At the DFT-PBEsol level, NaSnF2Br [No. 11] (in the NaSnF2Cl lattice) shows a CBM effective mass of 0.63 m0.
At the GLLB-SC level, B4SbAsP2 [No. 6] (under +3% shear between [010] and [001]) shows a CBM effective mass of 0.31 m0.
At the DFT-HSE06 level, Zn3STe2 [No. 156] (-0.5% axial strain in the [1-100] direction) shows a CBM effective mass of 0.18 m0.
At the DFT-r2SCAN level, K2SnAs2 [No. 72] (+1.6% axial strain in the [010] direction) (remark: doubtful) shows a CBM effective mass of 0.19 m0.
At the DFT (LDA) level, CaGeCl4 [No. 12] shows a CBM effective mass of 0.65 m0.
At the DFT-r2SCAN level, Al3Ga3S6TeSe2 [No. 8] ((001) plane strained biaxially by +3%, remaining dimensions unchanged) shows a CBM effective mass of 0.30 m0.
According to DFT-PBEsol, Al8P5As3 [Amm2] (remark: doubtful) has a CBM effective mass of 0.31 m0.
According to DFT-PBEsol, CaAgAuSiTe3Se [P1] has a CBM effective mass of 0.51 m0.
According to DFT-PBEsol, V2WO8 [No. 35] (biaxial ε_∥ = +0.5%, (001) plane) has a CBM effective mass of 0.75 m0.
At the r²SCAN+D4 level, Sr3Bi2Se4Te2 [R-3m] shows a CBM effective mass of 0.21 m0.
According to PBEsol+D3(BJ), C12H6S6 [No. 15] (in the C12H6Se6 lattice) has a CBM effective mass of 3.63 m0.
According to DFT (LDA), Xe [No. 194] (1.5 GPa) has a CBM effective mass of 0.30 m0.
At the DFT-PBEsol level, MgSnS2 [P4/nmm] shows a CBM effective mass of 3.67 m0.
At the DFT-r2SCAN level, ScIn2B2N5 [R3m] shows a CBM effective mass of 0.24 m0.
At the OFR2 level, C18H14O2S2 [No. 2] (4 GPa) (remark: doubtful) shows a CBM effective mass of 0.93 m0.
According to PBEsol+D3, Mg6SSeTe4 [No. 156] has a CBM effective mass of 0.23 m0.
According to optB88-vdW, CuPbSeF [P4/nmm] (remark: doubtful) has a CBM effective mass of 0.29 m0.
At the DFT-PBEsol level, Ag3InAl2Se6 [I-42d] shows a CBM effective mass of 0.09 m0.
According to HSE06+D3(BJ), C3I3N3 [No. 167] (remark: doubtful) has a CBM effective mass of 1.13 m0.
At the DFT-r2SCAN level, Hf2NbVO8F2 [Cm] (remark: doubtful) shows a CBM effective mass of 1.79 m0.
At the WC level, Na2PbSiSe4 [No. 121] shows a CBM effective mass of 0.46 m0.
At the TASK level, CuIn3P2Te2 [No. 115] shows a CBM effective mass of 0.09 m0.
According to WC, Na2PtS2 [Immm] (remark: doubtful) has a CBM effective mass of 0.40 m0.
According to r²SCAN+D3(BJ), C7H5Br2NO2 [P-1] (remark: doubtful) has a CBM effective mass of 5.61 m0.